Calculated properties

Q: What does GGA-PBEsol give for a neutral Vac_Sc center in GaInScN₃ [#44] (-2.4% biaxial strain in the (001) plane ({001} in the parent tetragonal cell), 30-atom supercell)?
A: The average outward movement of the atoms coordinating the defect site is 0.102 angstrom and the displacement d_max of the most displaced host atom is 0.194 angstrom.

Task: estimate the AM05 result for NbSiC₂ (11-20) [#160] (t_film = 9.6 Å) (remark: doubtful: it includes the strain energy of another functional's geometry).
Answer: surface energy 1.92 J/m²

Q: What does r²SCAN give for SnCuAg₂ (010) [#6] (t_film = 16.0 Å)?
A: The electronic DOS in a window of about ±0.2 eV centered on the Fermi energy is 0.287 states/eV per atom.

Q: What does GGA-PBE give for an Al_Si center (site 1 of 5) in W₃GeSi₅ [#8] (1 of 15 replaced) (remark: doubtful: it includes the strain energy of another functional's geometry)?
A: The substitution energy E_sub is 0.03 eV.